A gold-for-silicon substitution in 3C-SiC (space group F-43m) (3C polytype, charge +2, spin 1/2, about C3v symmetry, nucleus: Si with 4 C at 1.87 to 1.88 Å, 5.03 Å from the atom with the most spin, mean of 3 alike) was studied in HSE06 (remark: the isotropic part lacks core polarization), where its isotropic hyperfine constant a(²⁹Si) equals -2.67 MHz and its b(²⁹Si) (A∥ = a + 2b) equals -1.29 MHz.

A complex of a substitutional sulfur dopant and interstitial nitrogen in Si (charge 0, spin 1/2, about Cs symmetry, nucleus: Si with 4 Si at 2.35 to 2.36 Å, 3.87 Å from the atom with the most spin) was studied in HSE06 (remark: the cell is far too small for this state; the isotropic part lacks core polarization), where its isotropic hyperfine constant a(²⁹Si) equals -22.3 MHz and its b(²⁹Si) (A∥ = a + 2b) equals -0.71 MHz.

Within r2SCAN on HSE06 geometries, C on Si's site next to Ge on Si's site in β-Si3N4 (space group P63/m) (charge +1, spin 1/2, about C1 symmetry, nucleus: Si with 4 N at 1.72 to 1.74 Å, 3.34 Å from the atom with the most spin) (remark: the isotropic part lacks core polarization) is found to have an isotropic hyperfine constant a(²⁹Si) of 4.07 MHz and a b(²⁹Si) (A∥ = a + 2b) of -0.63 MHz.

Within r2SCAN on HSE06 geometries, a complex of interstitial fluorine and interstitial oxygen in zincblende Si0.5Ge0.5 (space group F-43m) (an ordered alloy, charge 0, spin 1/2, about Cs symmetry, nucleus: Si with 1 O at 1.62 Å, 1 F at 1.69 Å and 2 Ge at 2.37 Å, 2.85 Å from the atom with the most spin) (remark: this charge is never the stable one; sensitive to the k-mesh; the isotropic part lacks core polarization) is found to have an isotropic hyperfine constant a(²⁹Si) of 7.79 MHz and a b(²⁹Si) (A∥ = a + 2b) of -4.73 MHz.

A complex of a boron-for-silicon substitution and a carbon-for-nitrogen substitution in Si2N2O (space group Cmc2_1) (charge -1, spin 1/2, about C1 symmetry, nucleus: Si with 1 O at 1.64 Å, 2 N at 1.73 to 1.74 Å and 1 C at 1.81 Å, 1.81 Å from the atom with the most spin) was studied in HSE06 (remark: the isotropic part lacks core polarization), where its isotropic hyperfine constant a(²⁹Si) equals 40.0 MHz and its b(²⁹Si) (A∥ = a + 2b) equals -2.03 MHz.

A complex of a boron-for-silicon substitution and interstitial sodium in alpha-quartz SiO2 (space group P3_221) (charge -1, spin 1/2, about C1 symmetry, nucleus: Si with 4 O at 1.66 to 1.75 Å, with the most spin) was studied in DD-PBE0 on HSE06 geometries (remark: this charge is never the stable one; the isotropic part lacks core polarization), where its isotropic hyperfine constant a(²⁹Si) equals -998 MHz and its b(²⁹Si) (A∥ = a + 2b) equals -39.7 MHz.

Within r2SCAN on HSE06 geometries, a complex of a fluorine-for-oxygen substitution and silicon on the hafnium site in HfSiO4 (space group I4_1/amd) (charge +2, spin 1/2, about C1 symmetry, nucleus: Si with 5 O at 1.69 to 1.93 Å and 1 Si at 2.52 Å, part of the defect, 3.15 Å from the atom with the most spin) (remark: the isotropic part lacks core polarization) is found to have an isotropic hyperfine constant a(²⁹Si) of 1.51 MHz and a b(²⁹Si) (A∥ = a + 2b) of -0.32 MHz.